Simulation summary

Within DD-PBE0 on HSE06 geometries, the silicon–scandium complex (Si_Hf–Sc_Hf) in baddeleyite-type HfO2 (charge 0, spin 1/2, about C1 symmetry, nucleus: Sc with 6 O at 2.05 to 2.27 Å, part of the defect, 3.04 Å from the atom with the most spin) (remark: transition-metal guests' couplings missed their lab check; a lower, rearranged state exists) is found to have an isotropic ⁴⁵Sc hyperfine coupling constant A_iso of 0.42 MHz and an axial ⁴⁵Sc HFC parameter b (A∥ = A_iso + 2b) of 0.81 MHz.